Calculated properties

Within r2SCAN meta-GGA, rubidium-intercalated graphite (RbC8) is found to have an E_form of -0.06 eV per atom. Experiment gives it a formation enthalpy of -47.8 kJ/mol.
monoclinic Sc3SiTe2 (C2/m) was studied in r2SCAN meta-GGA, where its E_form equals -1.19 eV per atom.
Within r2SCAN meta-GGA, tetragonal LiAgAl2Se4 (I-4) is found to have an E_form of -1.01 eV per atom.
Within r2SCAN meta-GGA, tetragonal Ca2AuSn (P4/mmm) is found to have an E_form of -0.78 eV per atom.
Within r2SCAN meta-GGA, half-Heusler LaPtBi (F-43m) is found to have an E_form of -1.17 eV per atom.
Pt5Cu6 (P1) was studied in r2SCAN meta-GGA, where its E_form equals -0.13 eV per atom.
Within r2SCAN meta-GGA, cubic Mn3Ni12Sb (Im-3m) is found to have an E_form of -0.17 eV per atom.
V2Si (I4/mcm) was studied in r2SCAN meta-GGA, where its E_form equals -0.47 eV per atom.
monoclinic Ca7SnV8O16 (C2) was studied in HSE06 hybrid DFT, where its E_form equals -2.56 eV per atom.
Within HSE06 hybrid DFT, tetragonal InMo4O6 (P4/mbm) is found to have an E_form of -1.54 eV per atom.
monoclinic Ti4TaV (C2/m) was studied in r2SCAN meta-GGA, where its E_form equals 0.04 eV per atom.
trigonal HgMnTeO6 (P312) was studied in HSE06 hybrid DFT, where its E_form equals -1.05 eV per atom.
tetragonal Sr16Rh8Ta7SbO48 (I4/m) was studied in r2SCANh, where its E_form equals -2.70 eV per atom.
TiTaMo (C2/m) was studied in r2SCAN+rVV10, where its E_form equals -0.12 eV per atom.
Within r2SCAN meta-GGA, Ti4Ga3Ge5 (I-4m2) is found to have an E_form of -0.43 eV per atom.
Within r2SCAN meta-GGA, Ti2PdCu2 (P4/nmm) is found to have an E_form of -0.32 eV per atom.
ilmenite NaBiO3 (R-3) was studied in r2SCAN meta-GGA, where its E_form equals -1.28 eV per atom.
tetragonal Mg14CdZnO16 (P4/mmm) was studied in HSE06 hybrid DFT, where its E_form equals -2.57 eV per atom.
Within r2SCAN meta-GGA, triclinic Nd2As4O9 (P-1) is found to have an E_form of -2.20 eV per atom.
Within r2SCAN meta-GGA, monoclinic HgCd2Se3 (Cc) is found to have an E_form of -0.59 eV per atom.
Within r2SCAN+rVV10, tetragonal CuCd2GaSe4 (I-4) is found to have an E_form of -0.63 eV per atom.
Within r2SCAN meta-GGA, orthorhombic LaCd3As3 (Ama2) is found to have an E_form of -0.69 eV per atom.
orthorhombic SmInS3 (Pmc2_1) was studied in r2SCAN+rVV10, where its E_form equals -1.59 eV per atom.
Ni6Cd2CN (P4/mmm) was studied in r2SCAN meta-GGA, where its E_form equals -0.04 eV per atom.